Calculated properties

With DFT (LDA), we obtain for Zr2N2Te in P63/mmc a density of states within about 0.2 eV of the Fermi level of 0.119 states/eV per atom.
Calculations on W2CrFe in Fm-3m with hybrid DFT (HSE06) yield a density of states within about 0.2 eV of the Fermi level of 0.386 states/eV per atom, a spin polarisation near the Fermi level of 10.58 %, a shear modulus (Hill average) of 115.8 GPa, a Young's modulus (Hill average) of 297.9 GPa, an elastic constant C11 of 361.3 GPa and an elastic constant C12 of 167.3 GPa.
With DFT (r2SCAN), we obtain for Ti2VMo2 in R-3m a density of states within about 0.2 eV of the Fermi level of 1.234 states/eV per atom.
Calculations on Nb2PbC in P63/mmc with DFT (LDA) yield a density of states within about 0.2 eV of the Fermi level of 0.456 states/eV per atom.
Calculations on GaB2NSb2 in P3m1 with MS2 yield a density of states within about 0.2 eV of the Fermi level of 0.082 states/eV per atom.
Calculations on MgPdTe in F-43m with r2SCAN-L yield a density of states within about 0.2 eV of the Fermi level of 0.056 states/eV per atom.
With hybrid DFT (HSE06), we obtain for Fe2C in I4/mcm a density of states within about 0.2 eV of the Fermi level of 0.261 states/eV per atom, a spin polarisation near the Fermi level of -21.02 % and a largest spin moment on one atom of 3.064 μB.
With WC, we obtain for Ta2P3 in P-6m2 a density of states within about 0.2 eV of the Fermi level of 0.644 states/eV per atom.
Calculations on Ta4MoW5 in P4/mmm with r2SCAN+SOC yield a density of states within about 0.2 eV of the Fermi level of 0.531 states/eV per atom.
Calculations on Hf3NbAl2 in P-3m1 with v2-sregTM yield a density of states within about 0.2 eV of the Fermi level of 0.884 states/eV per atom.
Calculations on LaCuNiGe2 in I-4m2 (constrained to the LaCuAuGe2 lattice) with DFT (r2SCAN) yield a density of states within about 0.2 eV of the Fermi level of 0.496 states/eV per atom, a Drude plasma energy (mean over directions) of 4.660 eV, a Drude plasma energy (in the basal plane) of 4.265 eV, a Drude plasma energy (along c) of 5.363 eV, a resistivity times mean free path, ρλ (mean over directions) of 14.14 10⁻¹⁶ Ω m² and a resistivity times mean free path, ρλ (in the basal plane) of 16.41 10⁻¹⁶ Ω m².
With DFT (r2SCAN), we obtain for Ti2Mo2C3 in C2/m a density of states within about 0.2 eV of the Fermi level of 0.361 states/eV per atom.
With DFT (r2SCAN), we obtain for MgAg2Sn in P4/mmm a density of states within about 0.2 eV of the Fermi level of 0.287 states/eV per atom, a shear modulus (Hill average) of 24.10 GPa, a Young's modulus (Hill average) of 65.42 GPa, an elastic constant C11 of 112.5 GPa, an elastic constant C12 of 57.24 GPa and an elastic constant C13 of 60.43 GPa.
Calculations on MoPd4 in R-3m (under biaxial strain of +1.5% in the (0001) plane, other dimensions fixed) with TM yield a density of states within about 0.2 eV of the Fermi level of 1.344 states/eV per atom, an energy relative to the unstrained cell of 10.11 meV/atom and a mean in-plane stress, positive in tension of 7.103 GPa.
With DFT (r2SCAN), we obtain for CrAl in Pm-3m (remark: not the ground state) a density of states within about 0.2 eV of the Fermi level of 0.330 states/eV per atom, a mean Fermi velocity of 4.334 10⁵ m/s, a spin polarisation near the Fermi level of -55.85 % and a largest spin moment on one atom of 2.792 μB.
Calculations on Ti2Al3 in P4/m with LAK yield a density of states within about 0.2 eV of the Fermi level of 0.560 states/eV per atom.
With r2SCAN+SOC, we obtain for InCu2Sn4 in R-3m a density of states within about 0.2 eV of the Fermi level of 0.350 states/eV per atom.
Calculations on TiNb3C4 in Pm-3m (on the lattice of Nb3CrC4) with DFT-PBEsol yield a density of states within about 0.2 eV of the Fermi level of 0.321 states/eV per atom.
Calculations on Ca2PdNiZn in Imm2 (5 GPa) with r2SCAN+rVV10 yield a density of states within about 0.2 eV of the Fermi level of 0.437 states/eV per atom.
Calculations on CaMgZn2Ga in I-4m2 with DFT (r2SCAN) yield a density of states within about 0.2 eV of the Fermi level of 0.447 states/eV per atom.
Calculations on hexagonal Ni3Sn (-1.6% isotropic strain within the (10-10) plane) with DFT (r2SCAN) yield a density of states within about 0.2 eV of the Fermi level of 0.559 states/eV per atom, an energy relative to the unstrained cell of 6.851 meV/atom and a mean in-plane stress, positive in tension of -5.607 GPa.
With rev-vdW-DF2, we obtain for Y3Pt2NiGa3 in P-62m (remark: doubtful) a density of states within about 0.2 eV of the Fermi level of 0.721 states/eV per atom.
Calculations on RhSi2 in Fm-3m with vdW-DF2 yield a density of states within about 0.2 eV of the Fermi level of 0.375 states/eV per atom, a mean Fermi velocity of 7.665 10⁵ m/s, a shear modulus (Hill average) of 6.72 GPa, a Young's modulus (Hill average) of 19.78 GPa, an elastic constant C11 of 122.1 GPa and an elastic constant C12 of 111.9 GPa.
With PBEsol+SOC, we obtain for NdInOSe2 in P4/nmm (4.5 GPa) a density of states within about 0.2 eV of the Fermi level of 1.188 states/eV per atom, a largest spin moment on one atom of 2.715 μB and a largest orbital moment on one atom, in size of 2.092 μB.
With DFT (LDA), we obtain for InGaS2 in I4/mcm (constrained to the InAlS2 lattice) a density of states within about 0.2 eV of the Fermi level of 0.062 states/eV per atom.
With hybrid DFT (HSE06), we obtain for WPtAu in P4/nmm a density of states within about 0.2 eV of the Fermi level of 0.336 states/eV per atom, a shear modulus (Hill average) of 59.94 GPa, a Young's modulus (Hill average) of 165.2 GPa, an elastic constant C11 of 414.0 GPa, an elastic constant C12 of 146.0 GPa and an elastic constant C13 of 162.0 GPa.
Calculations on Sn7C in P-43m with DFT (LDA) yield a density of states within about 0.2 eV of the Fermi level of 0.254 states/eV per atom.
With vdW-DF3-opt2, we obtain for TiNi5Al4 in P4/mmm (constrained to the ScNi5Al4 lattice) a density of states within about 0.2 eV of the Fermi level of 0.681 states/eV per atom.
Calculations on PdPtAgGa in I4/mmm with r2SCAN+SOC yield a density of states within about 0.2 eV of the Fermi level of 0.263 states/eV per atom.
With DFT (r2SCAN), we obtain for CoCN2 in P63/mmc a density of states within about 0.2 eV of the Fermi level of 0.333 states/eV per atom.
With OFR2, we obtain for Ti3HfC3N in Amm2 a density of states within about 0.2 eV of the Fermi level of 0.227 states/eV per atom.
Calculations on Pt2Cu5Ni in I4/mmm (under biaxial strain of +2% in the (100) plane, other dimensions fixed) with DFT-PBEsol (remark: doubtful: the average over energy may be far from the value at the Fermi level itself, and can even change the other way) yield a density of states within about 0.2 eV of the Fermi level of 0.794 states/eV per atom.